clean Ru(0001), surface Ru atom (bonded to H and 9 Ru; level with the adsorbate-free surface's top heavy atom; one of 2 alike) beside the adsorbed product of the step NH2* → NH* + H* (earlier: NH2 is adsorbed alone), at a coverage of 0.99/nm² / PBEsol ΔSCF on r2SCAN+rVV10 geometries (remark: the product may have lower forms) / E_B(Ru 3d5/2) (E_F = 0, calibrated to one experimental line) 279.72 eV / Ru 3d5/2 core-level shift with respect to the substrate line -0.27 eV
low quartz (silica), vacancy on the oxygen sublattice, μ_tot(q = +2) = 0 μB, μ_tot(q = +1) = 1 μB / r²SCAN (remark: one charge is never the lowest (negative U); such values missed their lab check) / Franck–Condon energy E_FC in final charge state +2, from the ground-state geometry of initial charge state +1 2.19 eV / Franck–Condon energy E_FC in final charge state +1, from the ground-state geometry of initial charge state +2 2.74 eV
amorphous InGaZnO4 with 6.9 OH per nm², N atom (in C8H25N4Zr; bonded to 2 C and Zr, and to Ga of the surface) of reacted Zr(NMe2)4 (turned into C8H25N4Zr (with H from the slab, on Ga and O)), coverage 0.86 per nm² / HSE06 ΔSCF on r2SCAN+rVV10 geometries (remark: not checked against measurements; one small patch, and a learned potential made the glass; the surface is metastable, as it has a lower form; other products may be lower) / N 1s binding energy shift with respect to N bound to 2 C and one Zr in gas-phase TDMAZr 0.56 eV
gallium phosphide, gallium interstitial, charge 0, spin 1/2, about Cs symmetry, nucleus: P with 4 Ga at 2.36 to 2.38 Å, 3.45 Å from the atom with the most spin, mean of 2 alike / HSE06 (remark: this charge is never the stable one; the state is in doubt; the isotropic part lacks core polarization) / weakest principal phosphorus-31 hyperfine coupling 54.7 MHz / ³¹P principal hyperfine coupling constant (intermediate in magnitude) 55.4 MHz / largest-magnitude principal value of the ³¹P hyperfine tensor 63.8 MHz
Ag at the Σ11 (332)[1-10] symmetric tilt grain boundary in bcc Mo, one solute atom per 0.93 nm² / r²SCAN (remark: not checked against measurements) / surface segregation energy from a substitutional site in bulk Mo, solute at its most stable site on either fracture surface (negative if bound) -2.29 eV
amorphous Al2O3 with 7.2 OH per nm², inhibitor layer of butanal (bound by butanal → C4H8O*), 1.11 nm² cell / ωB97M-V//r2SCAN+rVV10 (remark: r2SCAN+rVV10 missed its lab check on layers' densities and losses; one patch of a glass that a learned potential made; the slab has a lower form; this layer may not form) / θ_sat, until sites run out or further molecules gain over 0.5 eV less than the first 4.5 molecules per nm²
silicon, zinc–vacancy pair, charge -1, spin 1/2, about Cs symmetry, nucleus: Si with 3 Si at 2.36 to 2.40 Å and 1 Zn at 2.72 Å, 4.13 Å from the atom with the most spin, mean of 2 alike / HSE06 (remark: rough, as it's sensitive to the k-mesh; the isotropic part lacks core polarization) / isotropic ²⁹Si hyperfine parameter A_iso -56.6 MHz / ²⁹Si anisotropic hyperfine parameter b (with A∥ = a + 2b) -4.97 MHz
free-standing (100) slab of antipolar orthorhombic (Pbca) HfO₂ with 6 cation layers, top and bottom surfaces each with 1 HCl added per 26 Å², Miller indices of the 10.0 × 5.2 × 5.0 Å cell / r2SCAN+rVV10 (remark: not checked against measurements) / average cation Bader charge in cation layer 1 from the surface (averaged over both surfaces) 2.61 e / average cation Bader charge in cation layer 2 from the surface (averaged over both surfaces) 2.66 e / average cation Bader charge in cation layer 3 from the surface (averaged over both surfaces) 2.66 e
clean Rh(111), Ta atom (in C8H24N4Ta; bonded to 4 N, and to Rh of the surface) of reacted Ta(NMe2)5 (split into C8H24N4Ta (on Rh) and C2H6N (on Rh)), at a coverage of 1.01/nm² / PBEsol ΔSCF on r2SCAN+rVV10 geometries (remark: not checked against measurements; other products may be lower; less sure for a transition metal in a compound) / core-level Ta 4f7/2 binding-energy shift (relative to Ta bonded to 5 N in gaseous Ta(NMe2)5, after adding the adsorbate-free surface's work function) 0.14 eV
HfCp(NMe2)3 adsorbed on fluorinated monoclinic ZrO2(-111), with 18.0 F per nm², not dissociated, surface concentration 0.75E14 cm-2 / rev-vdW-DF2//r2SCAN+rVV10 (remark: not checked against measurements; the surface is metastable, as it has a lower form; a bond of the surface opens) / energy of adsorption, negative when adsorption is favorable -1.50 eV
zinc oxide, indium replacing zinc neighboring a vacancy on the oxygen sublattice, in the q = +1 charge state / r²SCAN (remark: such values missed their lab check) / initial-state O 1s core-level binding-energy shift relative to the perfect crystal, averaged over 3 atoms 2.6 Å from the defect center 0.57 eV / initial-state ΔBE(O 1s) vs. defect-free crystal (single atom at r = 3.0 Å from defect center) 0.59 eV / initial-state O 1s core-level binding-energy shift relative to the perfect crystal, averaged over 3 atoms 3.3 Å from the defect center 0.50 eV / initial-state O 1s core-level binding-energy shift relative to the perfect crystal, averaged over 2 atoms 3.7 Å from the defect center 0.54 eV / initial-state O 1s core-level binding-energy shift relative to the perfect crystal, averaged over 2 atoms 3.8 Å from the defect center 0.51 eV
adsorbed CH₂CH on the Si termination of C49-TiSi₂(021) (indexed with a < c < b) / optB88-vdW//rev-vdW-DF2 (remark: the same calculation in rev-vdW-DF2 missed its lab check) / formation energy (reference species: CH₄(g), H₂(g)) 1.51 eV
a-GaZnO (Ga:Zn = 1:5), Ga atom (neighbours O at 1.82, 1.84 and 1.84 Å; nearest metal Zn at 2.88 Å; 1.71 Å from the defect) with the most spin in its sphere at an O vacancy (charge +1; the missing O was bonded to 1 Ga and 3 Zn; nearest metals Ga at 1.7 Å, Zn at 1.9 Å, Zn at 2.2 Å, Zn at 2.7 Å and Zn at 3.3 Å) / HSE06 on r2SCAN geometries (remark: not checked against measurements; a learned potential made the glass; the structure isn't a minimum in HSE06; this method's Ga and In couplings were 30 to 70% too small in two measured radicals; the isotropic part lacks core polarization; this form is never the stable one in HSE06) / isotropic hyperfine coupling a_iso of gallium-69 503 MHz / smallest-magnitude principal component of the ⁶⁹Ga HFC tensor 452 MHz / intermediate-magnitude principal value of the ⁶⁹Ga hyperfine tensor 456 MHz / ⁶⁹Ga hyperfine tensor eigenvalue of greatest magnitude 601 MHz
clean Cu(111), reaction [C4H9O3P]H* + Hf(NMe2)4 → [C4H9O3P]Hf(NMe2)3* + HNMe2 (Hf(NMe2)4 = tetrakis(dimethylamido)hafnium) at a full inhibitor layer of butylphosphonic acid (bound by BuPO3H2 → PC4H10O3* + ½ H2; 5.4 per nm²), less one molecule per cell,, 1.48 nm² slab cell, gas phase at 10 Pa / transition-state theory on rev-vdW-DF2//r2SCAN+rVV10 (remark: not checked against measurements; the reference layer relaxed to a lower form; with estimated vibrations) / log10 of the net rate per site in s⁻¹ at 150 °C, for this reaction in the absence of competing ones -20.2 / log10 of the net rate per site in s⁻¹ at 250 °C, for this reaction in the absence of competing ones -17.4 / log10 of the net rate per site in s⁻¹ at 350 °C, for this reaction in the absence of competing ones -15.4
the gas-phase reaction HfCpCl3 + SiH(OSiH3)3 → HfHCpCl2 + SiCl(OSiH3)3, second reactant: a molecular model of a hydride; surface modeled: silica / ωB97X-D3(BJ) / Hf–H internuclear separation for the new bond in the first-listed product 1.83 Å / Mayer bond index for the Hf-H bond formed in the first product 0.97 / Hirshfeld atomic charge of hafnium in product 1 0.54 e / Si–Cl internuclear separation for the new bond in the second-listed product 2.06 Å / Mayer bond order of the second product's new silicon–chlorine bond 1.12 / net charge on the second product's reaction-site silicon from Hirshfeld population analysis 0.57 e
rutile tin dioxide (space group P4₂/mnm, #136), nitrogen replacing oxygen, charge state 0, 1 unpaired electron, defect density 1e20 cm⁻³, isotropic average / PBEsol (partly with r2SCAN force constants) + T-matrix and Boltzmann transport (remark: the same calculation in r2SCAN missed its lab check; leaves out scattering by the defect's spin or reorientation) / lattice thermal conductivity at 300 K with defect scattering from the mass difference only 38.3 W m-1 K-1 / lattice thermal conductivity κ_L at 300 K including only the force-constant perturbation of the defect 36.7 W m-1 K-1
the gas-phase dissociative electron attachment e⁻ + C2H5F → C2H5 + F⁻, parent molecule: fluoroethane / CCSD(T)//ωB97X-D3(BJ) (remark: not checked against measurements) / E_th (thermochemical, 0 K) 1.45 eV
amorphous In-Ga-Zn oxide (In:Ga:Zn = 1:1:2), Ga atom (neighbours O at 1.83, 1.84 and 1.97 Å; H at 1.61 Å; nearest metal Zn at 2.93 Å; 1.61 Å from the defect) at an O vacancy holding one H (charge 0; as H on metal; the missing O was bonded to 1 In, 1 Ga and 2 Zn; nearest metals Ga at 1.8 Å, Zn at 2.3 Å, In at 2.5 Å, Zn at 2.5 Å and Ga at 3.4 Å) / HSE06 on r2SCAN geometries (remark: a learned potential made the glass; this form is never the stable one in HSE06) / local s spin magnetization inside the PAW sphere 0.019 electrons / p-projected spin density integrated over the atomic PAW sphere 0.025 electrons / d spin density integrated over the atom's PAW sphere 0.003 electrons
interstitial O in amorphous In-Ga-Zn-O with an In:Ga:Zn atomic ratio of 3:1:2, at a site where it rests at charge 0 as a peroxide ion, with O bonded to Ga at 1.92 Å, Zn at 1.98 Å, and O bonded to Ga at 2.02 Å, Ga at 2.09 Å, Fermi level at the conduction band minimum, against ½O2 / HISS (remark: a learned potential made the glass; not checked against measurements, and a related check on crystals missed; a single hole may be bound too weakly; one site in one model) / E_f (q = -1) 0.89 eV
clean W(110), reaction Ta(NMe2)5 → Ta(NMe2)4* + NMe2* (Ta(NMe2)5 = pentakis(dimethylamido)tantalum) at a full inhibitor layer of aniline (bound by aniline → C6H6N* + ½ H2; 2.0 per nm²), 1.48 nm² slab cell, gas phase at 10 Pa / transition-state theory on rev-vdW-DF2//r2SCAN+rVV10 (remark: not checked against measurements; with estimated vibrations) / log10[k(250 °C)/s⁻¹] for the adsorbed precursor state reacting -5.3
amorphous In-Ga-Zn oxide (In:Ga:Zn = 1:1:4), Zn atom (neighbours O at 1.90, 1.96 and 1.96 Å; H at 1.71 Å; nearest metal Zn at 2.69 Å; 1.71 Å from the defect) at interstitial H (charge 0; as H on metal; nearest metals Zn at 1.7 Å, In at 2.0 Å, Zn at 2.7 Å, In at 2.8 Å and Zn at 3.2 Å) / LAK on r2SCAN geometries (remark: a learned potential made the glass; the structure isn't a minimum in HSE06; this form is never the stable one in HSE06) / local s spin magnetization inside the PAW sphere -0.010 electrons / p-projected spin density integrated over the atomic PAW sphere 0.000 electrons / d spin density integrated over the atom's PAW sphere 0.060 electrons
single Pd-for-Si substitution 4.9 Å under the mixed Ni–Si termination of NiSi(111), cell edges b₀ < a₀ < c₀ / RPBE on rescaled rev-vdW-DF2 geometries (remark: the same calculation in rev-vdW-DF2 missed its lab check on pure metals) / substitutional energy of Pd at the Si site (μ_Pd and μ_Si from the pure solids) 1.20 eV
gaseous SeH(tBu), name: (tert-butyl)hydridoselenium / CCSD(T)//ωB97X-D3(BJ) (remark: not checked against measurements) / adiabatic IE 8.58 eV
bond scission of adsorbed SiH₂F₂ that gives SiH₂F* and F* on iridium (211) / RPBE//rev-vdW-DF2 (remark: not checked against measurements; a pose with a barely broken bond is lower) / reaction energy relative to isolated adsorbed species, without coadsorbate interactions 0.03 eV
tetragonal zirconium trialuminide (space group I4/mmm, #139), zirconium interstitial, Al3Zr-type structure / RPBE + transition-state theory with r2SCAN vibrations (remark: the same calculation in r2SCAN missed its lab check on diffusion in compounds; its lowest form is Zr on Al's site plus Al interstitial) / log₁₀(D_d / cm² s⁻¹) of the defect itself at 300 °C, perpendicular to the c axis -15.1
one bromine atom incorporated on the aluminum sublattice of RuAl at 4.2 Å below the Al/Ru-terminated (110) face / rev-vdW-DF2 / vertical position of Br above the clean surface's outermost atoms -4.21 Å / off-centre displacement of the bromine atom 0.00 Å / nearest-neighbor Br–Ru distance 2.56 Å / nearest-neighbor Br–Al distance 3.09 Å / Bader charge on Br -0.24 e / Δr_max (host atoms) 0.12 Å
polar o-ZrO₂ with 3.12% of the cations replaced by Pb and 1.56% of the O sites left vacant as compensation, σ = 0, Zr₃₁PbO₆₃ SQS (one configuration), homogeneous P reversal through Pbcm, O anions traversing the metal planes / r2SCAN+rVV10 / transition-state cell volume normalised by the number of cation sites 33.23 Å3 / calculated band-gap energy (at the transition state) 3.4 eV
gaseous HOBr, name: hypobromous acid / ωB97X-D3(BJ) / harmonic frequency ω_1 (of 3 modes, lowest first) 691 cm-1 / harmonic frequency ω_2 (of 3 modes, lowest first) 1206 cm-1 / harmonic frequency ω_3 (of 3 modes, lowest first) 3834 cm-1
H₃O⁺-assisted cleavage of the Si–N bond of Si(NH₂)₃-NHSiF₃ (a Si3N4 model cluster) by HF in water, extra explicit H2O: 3, etchant: 1 mol/L, preassociated, mechanism: associative / LC-ωPBE-D3(BJ)/SMD//B3LYP-D4 (remark: this method missed its lab check; the change with temperature is unreliable; probably overstates the barrier, as another protonated group would leave first; ωB97M-V's Si-N barriers are far below those from measured etch rates) / log10(k_Eyring/s⁻¹) per bond at 80 °C with 1 mol/L pre-associated etchant 0.0
CHCHCHCHCHO/Ni(111) adsorption system / rev-vdW-DF2 / closest C(ads)–Ni(surf) contact 1.93 Å / closest O(ads)–Ni(surf) contact 2.01 Å / maximum C–C bond distance in the adsorbate 1.47 Å / r(C–O) within the adsorbate 1.34 Å
reaction ScCp2Cl(g) + 4 AlH3(N(CH3)3)(g) → Al3Sc(s) + AlCl(g) + 2 CpH(g) + 4 N(CH3)3(g) + 5 H2(g) / RPBE//rev-vdW-DF2 (remark: this method missed its lab check, putting depositions too far uphill) / ZPE-uncorrected reaction energy (electronic energies only) 1.61 eV / thermodynamic driving force as ΔG of reaction at 200 °C, each gas at 1 bar -2.80 eV / thermodynamic driving force as ΔG of reaction at 300 °C, each gas at 1 bar -3.68 eV / thermodynamic driving force as ΔG of reaction at 400 °C, each gas at 1 bar -4.55 eV
bixbyite indium oxide (space group Ia3̄, #206), carbon replacing oxygen, net charge: -1, unpaired electrons: 1, free-carrier scattering omitted / HSE06 (partly with r2SCAN force constants) + T-matrix and Boltzmann transport (remark: the same calculation in r2SCAN missed its lab check on dopants that give free carriers; the defect's scattering is probably a little low; leaves out scattering by the defect's spin or reorientation; the change in the bonds probably reaches beyond the atoms calculated) / lattice thermal conductivity κ_L (300 K, 1e17 defects/cm³) 12.8 W m-1 K-1 / k_L (300 K, defect conc. 1e18 cm⁻³) 12.7 W m-1 K-1 / lattice thermal conductivity at 300 K for a defect concentration of 1 × 10¹⁹ cm⁻³ 12.6 W m-1 K-1 / κ_latt(300 K) at a defect concentration of 1×10²⁰ cm⁻³ 11.5 W m-1 K-1 / lattice thermal conductivity at 300 K for a defect concentration of 1 × 10²¹ cm⁻³ 7.88 W m-1 K-1